First-principles data

- C4H10Cl3N2O2U [P-1, triclinic]: r2SCAN+rVV10 Pugh's ductility index (B/G) 1.91, vl 3.08 km s⁻¹, transverse sound velocity 1.71 km s⁻¹, Debye-averaged speed of sound 1.91 km s⁻¹, characteristic Debye temperature Θ 244 K, κL,min 0.67 W/(m K)
- K3MgPu2O9 [P-3m1]: r2SCAN shifted to the HSE06 gap theoretical absorption edge offset above Eg 0.22 eV, direct optical absorption onset E_onset at 10 μm⁻¹ 2.80 eV, α_direct at λ = 589 nm 0.00 per μm, η_max of an ideal 0.5 μm thick solar cell (direct transitions only) 11.7 %
- ordered Ni3Ge0.5Si0.5 [P4/mmm, tetragonal]: DFT-r2SCAN partial DOS of Ni 3d states at EF per eV and Ni atom 0.67, partial DOS of Ge 4s states at EF per eV and Ge atom 0.00, partial DOS of Ge 4p states at EF per eV and Ge atom 0.055, partial DOS of Si 3p states at EF per eV and Si atom 0.050
- Nb3B2As [P63/mmc, hexagonal]: DFT-r2SCAN average imaginary part of the interband relative permittivity (800–2500 nm) 37